First-principles data

Q: What does LDA give for Fe2BiScO6 (R3) (spins alternating (0001) planes)?
A: The theoretical energy gap is 0.40 eV.

Task: estimate the PBEsol result for HAlO2 (Pa-3).
Answer: theoretical energy gap 5.42 eV

Q: What does GW (G0W0@PBE) give for InCu2ScO4 (P-3m1) (+1% biaxial strain in the (0001) plane)?
A: The theoretical energy gap is 1.80 eV.

Q: What does HSEsol give for cubic perovskite CsCaCl3 (Pm-3m) (+3% biaxial strain in the (110) plane, other dimensions held)?
A: The theoretical energy gap is 6.27 eV.

In experiments on unstrained Ga2O3 (β, C2/m), the band gap is 4.7 eV (approximate).
Task: estimate the PBE0@PBE result for Ga2O3 (R-3) (+2.4% uniaxial strain along [0001]).
Answer: theoretical energy gap 5.03 eV

Q: What does PBE0@PBE give for Ga2AlIn3N6 (P31m)?
A: The theoretical energy gap is 2.27 eV.

Task: estimate the PW91 result for a sheet of Sc4S3Se3.
Answer: theoretical energy gap 1.50 eV

Task: estimate the PBEsol result for NiTaSi2 (Pmm2) (on the lattice of HfNiSi2).
Answer: theoretical energy gap 0.00 eV